formula & system & theory & remark & result \\
\hline
the reaction Ti(CH3)Cl3* → TiCl3* + CH3* on Al-terminated Al3Ti(110) precovered with 7.1 CH3 per nm² & 1.4 nm² cell & r2SCAN+rVV10//rev-vdW-DF2 & the same calculation in rev-vdW-DF2 missed its lab check on clean surfaces' barriers; an adsorbed state may be short-lived; the layer has a lower arrangement that the search missed; the saddle has no imaginary mode on a rigid slab; the program warned about an electronic state; the search may have missed a lower arrangement of the layer; the layer is metastable; a lower path may have been missed & forward barrier E$_{a}$,fwd, referenced to the adsorbed reactant 1.22 eV \\
a-Ga-Zn-O (cation ratio Ga:Zn = 2:1) & Zn atom (bonded to 4 O; 2.47 Å from the defect) at interstitial H (charge +1; as a hydroxyl; nearest metals Ga at 2.3 Å, Zn at 2.5 Å, Zn at 2.5 Å, Ga at 2.9 Å and Ga at 3.1 Å) & LAK on r2SCAN geometries & such values missed their lab check; a learned potential made the glass & electric quadrupole interaction constant C_Q(⁶⁷Zn) -17.8 MHz \\
trigonal YOF & Cr substitutional on Y & DFT-HSE06 & - & nearest-neighbor Cr-O distance (charge state +3) 1.61 angstrom; Cr off-site displacement, q = +3 0.75 angstrom; nearest-neighbor Cr-O distance (charge state +2) 1.65 angstrom; Cr off-site displacement, q = +2 0.70 angstrom; nearest-neighbor Cr-O distance (charge state +1) 1.77 angstrom; Cr off-site displacement, q = +1 0.60 angstrom \\
antipolar orthorhombic (Pbca) HfO$_{2}$ doped with 6.25 cat.% Sc, charge-compensated by oxygen vacancies on 1.56% of the O sites & polar-phase (001) in-plane lattice, ε$_{∥}$ = +2%, this phase in its lowest-energy epitaxial orientation, single quasirandom Hf$_{30}$Sc$_{2}$O$_{63}$ supercell & HSE06 on r2SCAN+rVV10 geometries & not checked against measurements & calculated E$_{gap}$ (counting any defect levels) 5.20 eV \\